InGaZnO4 in a low-density amorphous state at 5.53 g/cm³, In atom (neighbours O at 2.13, 2.16, 2.18, 2.20, 2.24 and 2.42 Å; nearest metal Zn at 3.27 Å; 3.95 Å from the defect) at an O vacancy holding one H (charge 0; as H on metal; the missing O was bonded to 2 In and 1 Ga; nearest metals Ga at 1.7 Å, In at 2.6 Å, Ga at 2.9 Å, Zn at 3.2 Å and Ga at 3.5 Å) by HSE06 on r2SCAN geometries (remark: not checked against measurements; a learned potential made the glass; it may ionize in a larger cell; this method's Ga and In couplings were 30 to 70% too small in two measured radicals; the isotropic part lacks core polarization; this form is never the stable one in HSE06) => A_iso(¹¹⁵In) 157 MHz, ¹¹⁵In A-tensor principal value (smallest by absolute value) 155 MHz, principal ¹¹⁵In hyperfine coupling constant of intermediate magnitude 155 MHz, principal value of A(¹¹⁵In) with the largest magnitude 162 MHz